trigonal Sr-Mg-Bi compound SrMg5Bi4 (P-3m1, trigonal), T = 300 K; r²SCAN+rVV10; lattice thermal conductivity (kL) 1.3 W/(m·K); isotopically pure lattice thermal conductivity 1.3 W/(m·K); polycrystalline lattice thermal conductivity (100 nm grain size) 0.99 W/(m·K); lattice thermal diffusivity 0.96 mm²/s; isochoric heat capacity Cv 1.34 MJ/(m³ K); heat-capacity-weighted anharmonic linewidth-to-frequency ratio in percent 5.0
BaCuScTe2Se (Cmcm); r²SCAN+rVV10 and r²SCAN; ν of the strongest IR band 144 1/cm; maximum IR mode intensity 591 km/mol; total intensity of the IR-active modes 1912 km/mol; highest polar LO phonon frequency 248 1/cm
cubic platinum disulphide (Fd-3m, cubic), T = 300 K; r2SCAN meta-GGA; force from third-order IFCs as % of that from second-order IFCs at classical thermal displacements 13; four-phonon percentage of the total scattering rate of heat-carrying phonons 4; 100 × κC/(κP + κC) 1
defect chalcopyrite zinc gallium telluride; HSE06+SOC; thermopower of the undoped material at 900 K assuming DOS-proportional scattering -118 uV/K
monoclinic Ag2HgSnSeS3 (Cm, monoclinic), mobile holes (h⁺); HSE06+SOC; max. power factor/τ (Seebeck magnitude ≥ 100 μV/K, T = 300 K) 9.6 ×10¹⁰ W/(m K² s)
tetragonal barium rhodium phosphide (BaRh2P2) (I4/mmm, tetragonal); r2SCAN meta-GGA; rms vibrational amplitude of barium along a single axis at T = 298 K 0.103 Å; rms vibrational amplitude of rhodium along a single axis at T = 298 K 0.074 Å; rms vibrational amplitude of phosphorus along a single axis at T = 298 K 0.081 Å
Ruddlesden–Popper Ba3Zr2O7; r2SCAN meta-GGA; average on-site IFC (Ba) 97 N/m; average on-site IFC (Zr) 345 N/m; average on-site IFC (O) 142 N/m
tetragonal ordered MgTe0.2Se0.8 (I-4m2, tetragonal), T = 300 K; r²SCAN+rVV10; κL,a 14 W/(m·K); κL,b 14 W/(m·K); lattice thermal conductivity along the c axis 7.4 W/(m·K)
Mg3In2S6 (R3); r2SCAN meta-GGA; Kurtz–Perry effective second-harmonic generation coefficient dKP 5.45 pm/V; largest second-harmonic generation d coefficient for all-parallel polarisations 7.83 pm/V; Miller coefficient 0.127 pm/V
half-Heusler ScPdBi, electrons as charge carriers; HSE06+SOC; absolute Seebeck coefficient S(T = 900 K) at doping level N = 1e+18 cm⁻³ 1 uV/K; absolute Seebeck coefficient S(T = 900 K) at doping level N = 1e+19 cm⁻³ -32 uV/K; absolute Seebeck coefficient S(T = 900 K) at doping level N = 1e+20 cm⁻³ -229 uV/K; absolute Seebeck coefficient S(T = 900 K) at doping level N = 1e+21 cm⁻³ -148 uV/K
orthorhombic InSbS3 (Pnma, orthorhombic); r²SCAN+SOC; intrinsic conductivity normalised by the relaxation time τ at 900 K 0.00056 ×10¹⁸ per Ω m s
trigonal BaBiAsO6 (P312, trigonal); r2SCAN meta-GGA; ω_max 663 1/cm; mean phonon frequency 353 1/cm; Debye temperature from the first moment of the phonon density of states 677 K; max. phononic bandgap width 45 1/cm; vibrational zero-point energy 65.6 meV per atom; constant-volume specific heat (Cv, 298 K) 0.330 kJ/(kg K)
orthorhombic Al5As3Se3 (Pmm2, orthorhombic); r2SCAN meta-GGA; ν of the strongest IR band 360 1/cm; maximum IR mode intensity 789 km/mol; total intensity of the IR-active modes 3912 km/mol; highest polar LO phonon frequency 430 1/cm
monoclinic Ba2GeS5 (Cm, monoclinic); r²SCAN and r²SCAN+rVV10 (remark: signs depend on the cell's orientation); electronic contribution to the Pockels coefficient r33 3.83 pm/V; electronic contribution to the Pockels coefficient r62 2.30 pm/V; electronic contribution to the Pockels coefficient r21 2.20 pm/V; electronic contribution to the Pockels coefficient r11 0.32 pm/V; electronic contribution to the Pockels coefficient r13 -0.07 pm/V; electronic contribution to the Pockels coefficient r23 -0.35 pm/V
BiIn2S4 (Imma); r²SCAN+SOC (remark: The undoped crystal's own electrons and holes change the coefficient by 10 μV/K or more up to 10²¹ per cm³ at 300 K, up to 10²¹ at 600 K and up to 10²¹ at 900 K, and the second set's often at heavier doping and lower temperature too. Those values, of which some even have their sign reversed, hang on the overlap, and on giving electrons and holes the same relaxation time. r2SCAN can close a real gap. HSE06 gives these bands no gap); intrinsic a-axis thermopower at 300 K 1 uV/K; intrinsic a-axis thermopower at 600 K 0 uV/K; intrinsic a-axis thermopower at 900 K -2 uV/K; Sb (undoped, 300 K) -7 uV/K; Sb (undoped, 600 K) -14 uV/K; Sb (undoped, 900 K) -19 uV/K
triclinic barium calcium silver fluoride (BaCa2AgF8) (P-1, triclinic); r2SCAN meta-GGA; rms vibrational amplitude of silver along a single axis at T = 298 K 0.105 Å; rms vibrational amplitude of barium along a single axis at T = 298 K 0.095 Å; rms vibrational amplitude of calcium along a single axis at T = 298 K 0.099 Å; rms vibrational amplitude of fluorine along a single axis at T = 298 K 0.124 Å